First-principles data

| formula | symmetry | functional | result |
|---|---|---|---|
| BaPb3Ti4O12 | Pmm2 | r2SCAN | number of 3d electrons per titanium atom in filled states 2.0; occupied Ti 3d band centre relative to the VBM -3.45 eV; number of 2p electrons per oxygen atom in filled states 4.9; occupied O 2p band centre relative to the VBM -2.68 eV |
| Ca6PN2Br3 | C2/m | r2SCAN + spin-orbit coupling | energy separation of the spin-split valence bands 0.00 meV; spin-splitting parameter α of the valence band 0.00 eV Å; CB spin splitting 0.00 meV; linear spin-splitting coefficient of the conduction band 0.00 eV Å |
| KCaPu2Br8 | P2/m | r2SCAN+U | saturation magnetisation μ_0M_s 0.29 T; spin polarization at the Fermi level 100 % |
| Fe2B2O5 | P1 | r2SCAN+U | mean Bader effective charge QB of Fe 1.51 e; mean Bader effective charge QB of B 2.43 e; mean Bader effective charge QB of O -1.57 e |
| BaCa4 | I4/m | r2SCAN | mean Bader effective charge QB of Ba 0.56 e; mean Bader effective charge QB of Ca -0.14 e |
| AgMnOTe | P4/nmm | r2SCAN | calculated band gap with SOC 0.00 eV |
| Yb3Sn5 | Cmcm | r2SCAN | mean Bader basin volume V_Bader of Yb 18.1 Å^3; mean Bader basin volume V_Bader of Sn 31.4 Å^3 |
| SrRh12B6 | R-3m | r2SCAN | minimum rhodium–boron bond distance d_min 2.21 Å; minimum strontium–rhodium bond distance d_min 3.33 Å |
| CsKCd2F6 | P4/mmm | r2SCAN | electron effective mass mn* (density of states) 0.44 mₑ; conduction band effective density of states Nc at 300 K 7.4e+18 cm⁻³; energy of the next conduction band above the lowest one 2.15 eV; hole eff. mass 1.1 mₑ; m*_DOS,h 5.5 mₑ; Nv at 300 K 3.2e+20 cm⁻³ |
| MnC6H2O4N2·2H2O | P-1 | r2SCAN+rVV10 | stiffness matrix element C24 2.6 GPa; stiffness matrix element C25 -9.4 GPa; stiffness matrix element C26 -8.5 GPa; stiffness matrix element C34 -10.4 GPa; stiffness matrix element C35 -33.6 GPa; stiffness matrix element C36 -7.4 GPa |
| Tl6CdCl8 | Fm-3m | HSE06 | calculated Eg^dir 3.25 eV; calculated band gap with SOC 3.04 eV; calculated Eg^dir (with SOC) 3.04 eV |
| Sc2Cu3Au | P4mm | r2SCAN | mean Bader basin volume V_Bader of Sc 10.5 Å^3; mean Bader basin volume V_Bader of Cu 16.8 Å^3; mean Bader basin volume V_Bader of Au 23.1 Å^3 |